DFT results

According to r2SCAN with semicore states, an O atom (bonded to 2 Ga and 2 Zn at 1.90 to 2.12 Å) in amorphous In-Ga-Zn-O (In:Ga:Zn = 1:3:6) (quenched sample no. 4, free of defects) (remark: such values missed their lab check; a learned potential made the glass; the sign means little, as η is near 1) has a ¹⁷O quadrupole coupling constant (C_Q) of 2.20 MHz. At the LC-ωPBE-D3(BJ)/SMD//B3LYP-D4 with no outer waters level, the aqueous conversion of [Fe(H2PO2)(H2O)5]²⁺ (octahedral, sextet, ligand bound by 1 O) to [Fe(H3PO2)(OH)(H2O)4]²⁺ (octahedral, sextet, ligand bound by 1 O, protonated at O) (balanced by liquid water; ligand, in any protonation state: hypophosphite) (remark: not checked against measurements) shows a standard Gibbs energy change (ΔG°, 25 °C) of 2.4 kJ mol⁻¹. According to r2SCAN+rVV10, HfCl4 adsorbed on a full inhibitor layer of benzotriazole (bound by benzotriazole → C6H5N3*; 2.0 per nm²) on bare W(110) slab (lateral cell area: 1.48 nm²) has a minimum interatomic distance between Cl of the adsorbed molecule and H of the inhibitor layer of 2.30 Å, a minimum interatomic distance between Hf of the adsorbed molecule and N of the inhibitor layer of 2.18 Å, a z(Hf, precursor) − z(top heavy atom, undisturbed layer) of -0.1 Å and a net Bader charge on the adsorbed molecule of -0.23 e. According to scalar-relativistic r2SCAN, the P–Rb pair (neutral atoms, isolated) (lowest state found, E(AB) − E(A) − E(B)) (remark: not checked against measurements) has a V(r = 1.1 Å) of 78.88 eV, a V(r = 1.2 Å) of 52.39 eV, a V(r = 1.3 Å) of 34.66 eV, a V(r = 1.4 Å) of 22.95 eV, a V(r = 1.5 Å) of 15.26 eV and a V(r = 1.6 Å) of 10.21 eV. According to HSE06//r2SCAN+rVV10, the reaction HF(g) → HF(surface, split or whole) on H-passivated Si(110) slab, one H per top Si atom, with 0.8 HF per square nanometre adsorbed on it (lateral cell area of 1.25 nm²) (remark: r2SCAN+rVV10 missed its lab check on metals; a rebuilt layer, which a real surface needn't reach) has a mean energy change of the reaction on going from zero to this coverage of -0.52 eV. According to DFT (PBEsol), CuZr2 [C2/m] (r²SCAN geometry, b < c < a setting) has an average Fermi velocity of 2.78 ×10⁵ m/s. According to HSE06-D3(BJ) on r2SCAN+rVV10 geometries, an R-type MoSe2 homobilayer with AbA BcB stacking (compressive normal stress of 4 GPa across the layers, letters run bottom to top, capital letters denote anions) (remark: not checked against measurements) has an electrostatic potential difference (vacuum above minus vacuum below) of -94.1 mV. At the r2SCAN+rVV10//rev-vdW-DF2 level, the reaction IrO(Cp)* → IrO* + (Cp)* on Ir(111) (remark: this method puts whole depositions too far uphill) shows an energy of reaction with all species adsorbed separately of -0.67 eV.